Computed values

| compound | symmetry | experimental value | theory | result |
|---|---|---|---|---|
| LaCuSe2 | P21/c, monoclinic | density = 6.65 g/cm³ (monoclinic, X-ray) | HSEsol | calculated minimum vertical gap between the valence and conduction bands 1.71 eV; ρ 6.62 g/cm³; decomposition energy (negative if stable) -33 meV per atom |
| BaLu2HfO6 | P21, monoclinic | - | HSE06 | calculated minimum vertical gap between the valence and conduction bands 5.96 eV; ρ 9.13 g/cm³; decomposition energy (negative if stable) 110 meV per atom |
| AgF3 | R-3c | - | r2SCANh | calculated minimum vertical gap between the valence and conduction bands 2.05 eV; ρ 4.81 g/cm³ |
| CuFe2Sn2O6(OH)4 | P21/c | - | PBE0 | calculated minimum vertical gap between the valence and conduction bands 4.33 eV; ρ 5.47 g/cm³ |